DFT results

We ran HSE06@PBE on substitutional bismuth on the phosphorus site (Bi_P) in K2BaMgP2O8 (P-3m1, No. 164) (1/6 substitution) and found that its calculated energy gap between occupied and unoccupied states is 3.810 eV. We ran r2SCAN+SOC on intermetallic TiCr2 (Fd-3m, No. 227) and found that its DOS within ~0.4 eV of E_F is 0.593 states/eV per atom. When CaLaRh4In2 (P-6m2) is calculated with PBEsol, the atomic volume is 20 Å3/atom. When the (10-10) face of nickel silicide Ni5Si (P-62m, No. 189) (11.0 Å thick layer) is calculated with PBEsol, the work function Φ is 4.7 eV. When a neutral missing nickel atom (v_Ni) (4-fold site) in gold nickel selenide AuNi5Se8 (F-43m, No. 216) (relative to the pure elements, supercell of 28 atoms) is calculated with TM (remark: doubtful: it includes the strain energy of another functional's geometry), the energy of formation is 0.2 eV. When eta-Ti3N2 (R-3m, No. 166) is calculated with r²SCAN, the DOS within ~0.4 eV of E_F is 0.470 states/eV per atom. When Mg4ZnCd5Se8Te2 (Cm, No. 8) is calculated with SevenNet-l3i5+D3(BJ) (machine-learned potential), the ΔE_mix vs. R3m Mg2Zn3Se4Te and R3m Mg2Cd3Se4Te is 2.250 meV per atom. When the (100) surface of MgPd8 (I4/mmm) (16.5 Å film) is calculated with HSE06, the DOS within ~0.2 eV of E_F is 0.845 states/eV per atom. We ran HISS on an intermetallic TiPt5(100) slab (Cmmm, No. 65) (3.9 Å thick layer) and found that its DOS within ~0.2 eV of E_F is 0.345 states/eV per atom. When a neutral missing cadmium atom (v_Cd) (site 4 of 4) in cadmium mercury zinc telluride Cd4HgZnTe6 (Cm, No. 8) (relative to the pure elements, supercell of 36 atoms) is calculated with r²SCAN, the energy of formation is 2.7 eV. We ran r²SCAN on an atomically thin sheet of zirconium tin selenide ZrSnSe4 (Imm2, No. 44) (1L) (remark: doubtful: it includes the strain energy of another functional's geometry) and found that its formation energy from the elements is -0.9 eV per atom. We ran HSE06 on an ordered Cd0.5Hg0.5Te(11-20) slab (P3m1, No. 156) (6.9 Å thick layer) and found that its mean nearest-neighbor separation is 2.780 Å, its slab thickness between the outermost nuclei is 4.987 Å and its shortest nearest-neighbor distance is 2.752 Å. When Se substituting for S (site 3 of 4) in TiSn3S8 (P-3m1) (1 in 24) is calculated with DSH, the calculated widest gap in the density of states around E_F is 1.607 eV and the calculated energy gap between occupied and unoccupied states is 1.607 eV. We ran r2SCAN+rVV10 on substitutional zinc on the gold site (Zn_Au) (4-fold site) in francium gold chloride FrAuCl3 (I4/mmm, No. 139) (1/8 substitution) (remark: doubtful) and found that its net magnetic moment of the simulation cell (spin only) is 0.500 μB and its highest spin moment of any atom is 0.095 μB. We ran r²SCAN on LaZn4 (Cmcm) and found that its DOS within ~0.4 eV of E_F is 0.547 states/eV per atom. When an intermetallic RhPtNi2(100) slab (I-4m2, No. 119) (3.6 Å thick layer) is calculated with r²SCAN (remark: doubtful), the spin polarisation near the Fermi level is -56.21 %. We ran PET-OMAD-S+D3(BJ) (machine-learned potential) on Hf3Zr2S5Se5 (Cm) and found that its formation energy from the elements is -1.5 eV per atom. Experimentally, bulk SnS2 (CdI2 type, P-3m1) has a smallest direct gap of 2.88 eV (single crystal, forbidden direct transitions, optical absorption). When a sheet of SnS2 (R-3m) (1 layer) is calculated with HSE12s, the calculated min. direct gap is 2.801 eV. We ran PBEsol+DMFT on substitutional chromium on the indium site (Cr_In) in intermetallic Ni3In (P63/mmc, No. 194) (1/6 substitution) and found that its maximum dynamically screened moment of a d shell in the paramagnetic state is 2.993 μB and its largest instantaneous d-shell magnetic moment is 3.436 μB. When Nb6AlSi2C3 (Cmcm, No. 63) is calculated with MS0, the atomic volume is 14 Å3/atom. We ran HSE06 on FrSeO2F (P21/m, No. 11) and found that its cell length a is 4.950 Å, its lattice constant b is 6.737 Å, its c-axis length is 8.096 Å, its volumetric mass density is 4.548 g cm⁻³, its mean nearest-neighbor separation is 1.993 Å and its cell angle beta (conventional cell) is 107.3 °. When the (100) face of gadolinium telluride GdTe2 (P4/nmm, No. 129) (4.4 Å thick layer) is calculated with HSE06 (remark: doubtful), the calculated bandgap energy is 0.7 eV. We ran PBEsol on the (001) surface of RbSb (P212121) (19.1 Å film) and found that its E_vac − E_VBM is 2.3 eV. When ordered Ni3In0.5Al0.5 (P4/mmm, No. 123) is calculated with PBEsol+DMFT, the maximum dynamically screened moment of a d shell in the paramagnetic state is 0.193 μB, the largest instantaneous d-shell magnetic moment is 1.014 μB and the quasi-particle mass in units of the bare band mass is 1.728.